[transition-state theory on rev-vdW-DF2//r2SCAN+rVV10] methylated amorphous SiO2 (a model of SiOCH), with 2.8 Si-CH3 and 1.4 OH per nm², trimethylaluminium adsorbed, 1.45 nm² cell (remark: not checked against measurements; one patch of a glass that a learned potential made; the slab may have a lower form): Arrhenius parameter E_a of molecular desorption at 250 °C = 0.75 eV, decadic logarithm of the molecular desorption rate constant in s⁻¹ at 150 °C = 9.0, decadic logarithm of the molecular desorption rate constant in s⁻¹ at 250 °C = 10.7, decadic logarithm of the molecular desorption rate constant in s⁻¹ at 350 °C = 11.8, decadic logarithm of the molecular desorption rate constant in s⁻¹ at 450 °C = 12.6
[transition-state theory on r2SCAN+rVV10] bare Ru(0001), RuO4 adsorbed on a full inhibitor layer of benzaldehyde (bound by benzaldehyde → C7H5O* + ½ H2; 2.5 per nm²), less one molecule per cell,, 1.57 nm² cell (remark: not checked against measurements; the adsorbed precursor has a lower state, perhaps behind a barrier; with estimated vibrations): Arrhenius parameter E_a of molecular desorption at 250 °C = 4.49 eV, log10 of the attempt frequency for molecular desorption in s⁻¹ at 250 °C = 17.7, decadic logarithm of the molecular desorption rate constant in s⁻¹ at 150 °C = -35.8, decadic logarithm of the molecular desorption rate constant in s⁻¹ at 250 °C = -25.6, decadic logarithm of the molecular desorption rate constant in s⁻¹ at 350 °C = -18.6
[transition-state theory on HSE06-D3(BJ)//r2SCAN+rVV10] amorphous HfO2 with 6.7 OH/nm², (dimethylamino)trimethylsilane adsorbed, 1.19 nm² of surface per supercell (remark: not checked against measurements; one patch of a glass that a learned potential made): Arrhenius parameter E_a of molecular desorption at 250 °C = 1.14 eV, decadic logarithm of the molecular desorption rate constant in s⁻¹ at 150 °C = 5.8, decadic logarithm of the molecular desorption rate constant in s⁻¹ at 250 °C = 8.4, decadic logarithm of the molecular desorption rate constant in s⁻¹ at 350 °C = 10.1, decadic logarithm of the molecular desorption rate constant in s⁻¹ at 450 °C = 11.4
[transition-state theory on r2SCAN+rVV10] amorphous Al2O3 with 7.2 OH/nm², bis(cyclopentadienyl)ruthenium adsorbed, 1.11 nm² of surface per supercell (remark: not checked against measurements; one patch of a glass that a learned potential made; the slab has a lower form): Arrhenius parameter E_a of molecular desorption at 250 °C = 0.78 eV, log10 of the attempt frequency for molecular desorption in s⁻¹ at 250 °C = 16.4, decadic logarithm of the molecular desorption rate constant in s⁻¹ at 150 °C = 7.1, decadic logarithm of the molecular desorption rate constant in s⁻¹ at 250 °C = 8.9, decadic logarithm of the molecular desorption rate constant in s⁻¹ at 350 °C = 10.1, decadic logarithm of the molecular desorption rate constant in s⁻¹ at 450 °C = 10.9
[transition-state theory on r2SCAN+rVV10] NH2/NH-terminated amorphous Si3N4 (4.3 NH2/nm², 4.3 NH/nm²), Mo(C6H6)2 adsorbed on a full inhibitor layer of acetic acid (bound by AcOH + NH2* → C2H3O2* + NH3; 4.3 per nm²), less one molecule per cell,, 1.16 nm² of surface per supercell (remark: not checked against measurements; a structure isn't fully relaxed; one patch of a glass that a learned potential made; the slab has a lower form; with estimated vibrations): Arrhenius parameter E_a of molecular desorption at 250 °C = 0.71 eV, log10 of the attempt frequency for molecular desorption in s⁻¹ at 250 °C = 16.4, decadic logarithm of the molecular desorption rate constant in s⁻¹ at 150 °C = 7.9, decadic logarithm of the molecular desorption rate constant in s⁻¹ at 250 °C = 9.6, decadic logarithm of the molecular desorption rate constant in s⁻¹ at 350 °C = 10.7
[transition-state theory on optB88-vdW//r2SCAN+rVV10] bare W(110), (cyclopentadienyl)tris(dimethylamido)hafnium adsorbed on a full inhibitor layer of 1,2,4-triazole (bound by triazole → C2H3N3*; 2.7 per nm²), 1.48 nm² cell (remark: not checked against measurements; with estimated vibrations): Arrhenius parameter E_a of molecular desorption at 250 °C = 1.26 eV, decadic logarithm of the molecular desorption rate constant in s⁻¹ at 150 °C = 4.1, decadic logarithm of the molecular desorption rate constant in s⁻¹ at 250 °C = 7.0, decadic logarithm of the molecular desorption rate constant in s⁻¹ at 350 °C = 8.9
[transition-state theory on r2SCAN+rVV10] bare Mo(110) slab, TiCl4 adsorbed, 1.12 nm² of surface per supercell (remark: the adsorbed molecule has a nearly broken bond): Arrhenius parameter E_a of molecular desorption at 250 °C = 3.92 eV, log10 of the attempt frequency for molecular desorption in s⁻¹ at 250 °C = 16.6, decadic logarithm of the molecular desorption rate constant in s⁻¹ at 150 °C = -30.1, decadic logarithm of the molecular desorption rate constant in s⁻¹ at 250 °C = -21.2, decadic logarithm of the molecular desorption rate constant in s⁻¹ at 350 °C = -15.1, decadic logarithm of the molecular desorption rate constant in s⁻¹ at 450 °C = -10.8
[transition-state theory on optB88-vdW//r2SCAN+rVV10] bare TiN(100) slab, bis(ethylbenzene)molybdenum adsorbed on a full inhibitor layer of 3-hexyne (bound by hexyne → C6H9* + ½ H2; 2.8 per nm²), 1.78 nm² of surface per supercell (remark: not checked against measurements; a structure isn't fully relaxed; its electronic state is in doubt; with estimated vibrations): Arrhenius parameter E_a of molecular desorption at 250 °C = 0.92 eV, decadic logarithm of the molecular desorption rate constant in s⁻¹ at 150 °C = 7.5, decadic logarithm of the molecular desorption rate constant in s⁻¹ at 250 °C = 9.6, decadic logarithm of the molecular desorption rate constant in s⁻¹ at 350 °C = 11.0
[transition-state theory on optB88-vdW//r2SCAN+rVV10] bare Cu(111) slab, ethanol adsorbed, 0.88 nm² of surface per supercell (remark: not checked against measurements): Arrhenius parameter E_a of molecular desorption at 250 °C = 0.44 eV, decadic logarithm of the molecular desorption rate constant in s⁻¹ at 150 °C = 10.6, decadic logarithm of the molecular desorption rate constant in s⁻¹ at 250 °C = 11.7, decadic logarithm of the molecular desorption rate constant in s⁻¹ at 350 °C = 12.3, decadic logarithm of the molecular desorption rate constant in s⁻¹ at 450 °C = 12.8
[transition-state theory on rev-vdW-DF2//r2SCAN+rVV10] hydroxylated monoclinic ZrO2(-111) facet bearing 4.5 bridging OH groups per square nanometer, pyridine adsorbed, 1.33 nm² of surface per supercell (remark: not checked against measurements; includes a rearrangement of the surface): Arrhenius parameter E_a of molecular desorption at 250 °C = 1.00 eV, decadic logarithm of the molecular desorption rate constant in s⁻¹ at 150 °C = 5.1, decadic logarithm of the molecular desorption rate constant in s⁻¹ at 250 °C = 7.4, decadic logarithm of the molecular desorption rate constant in s⁻¹ at 350 °C = 8.9, decadic logarithm of the molecular desorption rate constant in s⁻¹ at 450 °C = 10.0
[transition-state theory on ωB97M-V//r2SCAN+rVV10] amorphous MoO3 slab with a surface OH density of 4.1 per nm², modeling the native oxide on molybdenum, MoO2Br2 adsorbed, 1.46 nm² of surface per supercell (remark: not checked against measurements; one patch of a glass that a learned potential made): Arrhenius parameter E_a of molecular desorption at 250 °C = 0.60 eV, decadic logarithm of the molecular desorption rate constant in s⁻¹ at 150 °C = 10.6, decadic logarithm of the molecular desorption rate constant in s⁻¹ at 250 °C = 12.0, decadic logarithm of the molecular desorption rate constant in s⁻¹ at 350 °C = 12.9